DFT results

Crystal & Case & Theory & d(Co–N) for the bond broken by the reaction [Å] & Co-N Mayer bond order (bond broken by the reaction) & d(Si–Cl) for the bond broken by the reaction [Å] & Si-Cl Mayer bond order (bond broken by the reaction) & r_Co–Cl (bond formed during the reaction) [Å] & Mayer bond order of the new Co–Cl bond made by the reaction \\
\hline
intermediate of the gas-phase ligand exchange Co(Me-amd)2 + SiH2Cl2 → Co(Me-amd)Cl + SiH2ClN(C(CH3)(NCH3))(CH3) & quartet, with both the old and the new bonds; Me-amd: N,N'-dimethylacetamidinate & ωB97X-D3(BJ) & 1.98 & 0.59 & 2.12 & 0.95 & 2.62 & 0.27 \\